Simulation summary

We ran r²SCAN shifted to the HSE06 gap with spin–orbit coupling on monoclinic Pt(NH3)4Cl2·4NH3 (P21/c, monoclinic) and found that its onset of direct absorption at 1 per μm is 5.55 eV, its calculated onset above band gap is 0.42 eV, its onset of direct absorption at 10 per μm is 6.30 eV, its direct absorption at 589 nm is 0.00 per μm and its efficiency of an ideal solar cell 0.5 μm thick by direct absorption is 0.0 %.
When monoclinic FeThCl6 (iron thorium chloride) (C2/c, monoclinic) is calculated with r²SCAN+U+rVV10, the sizes of spin moments (with spin-orbit coupling, Fe) is 3.62 μB.
We ran r²SCAN+U on rhombohedral NiTi3V2(PO4)6 (R3, rhombohedral) and found that its electron density of states mass is 5.0 m_e, its effective density of conduction states at 300 K is 2.8e+20 per cm³, its distance to the next conduction band of its spin is 0.11 eV, its distance to the conduction bottom of the other spin is 0.13 eV, its hole density of states mass is 22 m_e and its effective density of valence states at 300 K is 2.6e+21 per cm³.
When orthorhombic TiTaNb14 intermetallic (Cmmm, orthorhombic) is calculated with DFT-r2SCAN, the reflectance (450 nm) is 55 %, the reflectance (550 nm) is 52 %, the reflectance (633 nm) is 55 % and the reflectance (650 nm) is 56 %.
When tetragonal ScHf2Si2 (scandium hafnium silicide) (P4/mbm, tetragonal) is calculated with DFT-r2SCAN, the formation energy is -0.78 eV per atom.
When orthorhombic Ca2Pt8P (calcium platinum phosphide) (Amm2, orthorhombic) is calculated with DFT-r2SCAN, the permittivity at 633 nm (ε1) is -7.7 and the permittivity at 633 nm (ε2) is 24.
We ran DFT-HSE06 on monoclinic CaNiSi4O10 (P2, monoclinic) and found that its calculated least direct gap is 4.10 eV.
We ran DFT-r2SCAN on tetragonal LaFe2GeP (I4mm, tetragonal) and found that its elastic constant (C11) is 193 GPa, its elastic constant (C12) is 50.9 GPa, its elastic constant (C13) is 68.9 GPa, its elastic constant (C33) is 86.9 GPa, its elastic constant (C44) is 77.0 GPa and its elastic constant (C66) is 70.5 GPa.
We ran DFT-r2SCAN on hexagonal Zr4SnN3 (zirconium tin nitride) (P63/mmc, hexagonal) and found that its electrons per atom (filled shells, N 2p) is 4.1 and its band centre from the Fermi level (filled shells, N 2p) is -5.47 eV.
We ran r²SCAN shifted to the HSE06 gap on monoclinic MgTa2(P2O7)3 (P21/c, monoclinic) and found that its refractive index at long wavelengths is 1.68, its electronic permittivity is 2.83, its refractive index at 589 nm is 1.71, its birefringence at long wavelengths is 0.035, its birefringence at 589 nm is 0.038 and its Abbe number is 40.
We ran DFT-r2SCAN on monoclinic GdSbO4 (P21/c, monoclinic) and found that its electron density of states mass is 0.54 m_e, its effective density of conduction states at 300 K is 9.9e+18 per cm³, its distance to the next conduction band of its spin is 1.54 eV, its hole mass is 11 m_e, its hole density of states mass is 13 m_e and its effective density of valence states at 300 K is 1.2e+21 per cm³.
We ran DFT-r2SCAN on Al2Ge2O7 (C2/c) and found that its electron effective mass is 0.41 electron masses.
We ran r²SCAN shifted to the HSE06 gap on orthorhombic AgCrZrSe4 (silver chromium zirconium selenide) (Imma, orthorhombic) and found that its refractive index at 589 nm (along a) is 3.38, its refractive index at 589 nm (along b) is 3.61 and its refractive index at 589 nm (along c) is 3.82.
When CaLaNiZn (Amm2) is calculated with DFT-r2SCAN (remark: metallic, and in good metals electrons carry most of the heat), the bulk over shear modulus is 2.49, the longitudinal sound speed is 3.58 km/s, the transverse sound speed is 1.83 km/s, the mean sound speed is 2.05 km/s, the Debye temperature is 211 K and the minimum lattice thermal conductivity is 0.48 W/(m K).
We ran DFT-r2SCAN on tetragonal YMn9Si2 (yttrium manganese silicide) (I41/amd, tetragonal) and found that its magnetic moment is 0.33 μB per atom.
We ran r²SCAN+rVV10 on tetragonal Cs2CuHgBr6 (cesium copper mercury bromide) (I4/mmm, tetragonal) and found that its hole mass (in the ab plane) is 2.1 m_e and its hole mass (along c) is 3.9 m_e.
When monoclinic Sr3TiTa4O15 (strontium titanium tantalum oxide) (Pc, monoclinic) is calculated with DFT-r2SCAN, the field gradient Vzz (Ti) is 3.64 ×10²¹ V/m², the field gradient's asymmetry (Ti) is 0.06, the quadrupole coupling size (Ti) is 21.8 MHz and the highest NQR line (Ti) is 4.66 MHz.
When rhombohedral Ag2PbCdCl6 (silver lead cadmium chloride) (R-3, rhombohedral) is calculated with r²SCAN+rVV10 shifted to the HSE06 gap, the onset of direct absorption at 1 per μm is 4.27 eV, the calculated onset above band gap is 0.23 eV, the onset of direct absorption at 10 per μm is 4.59 eV, the direct absorption at 589 nm is 0.00 per μm and the efficiency of an ideal solar cell 0.5 μm thick by direct absorption is 0.0 %.
When monoclinic SrAu11Ga intermetallic (C2/m, monoclinic) is calculated with DFT-r2SCAN, the interband ε2 (0.5 eV) is 111, the interband ε2 (0.75 eV) is 69, the interband ε2 (1 eV) is 42, the interband ε2 (1.25 eV) is 30, the interband ε2 (1.5 eV) is 21 and the interband ε2 (2 eV) is 11.
When monoclinic Sr2ZnBiN (strontium zinc bismuth nitride) (P21/m, monoclinic) is calculated with r²SCAN+rVV10, the hole mass (along b) is 0.055 m_e, the hole mass (at 5° from c) is 0.88 m_e and the hole mass (at 5° from the normal to the bc plane) is 1.2 m_e.
We ran DFT-r2SCAN on tetragonal YRu2RhB (yttrium ruthenium rhodium boride) (P4/mmm, tetragonal) and found that its mean Bader basin volume (Y) is 13.2 Å³, its mean Bader basin volume (Ru) is 17.6 Å³, its mean Bader basin volume (Rh) is 17.6 Å³ and its mean Bader basin volume (B) is 6.8 Å³.
We ran DFT-r2SCAN on cubic CrSbTe (P213, cubic) and found that its calculated band gap is 0.58 eV.
We ran r²SCAN with spin–orbit coupling on cubic CoNi7 intermetallic (Fm-3m, cubic) and found that its spin magnetisation is 0.95 T.
We ran r²SCAN+rVV10 on Ca2PdSi (R3m) and found that its field gradient Vzz (Pd) is 12.2 ×10²¹ V/m², its field gradient's asymmetry (Pd) is 0.00, its quadrupole coupling size (Pd) is 195 MHz, its highest NQR line (Pd) is 58.4 MHz, its field gradient Vzz (Si) is 3.00 ×10²¹ V/m² and its field gradient's asymmetry (Si) is 0.00.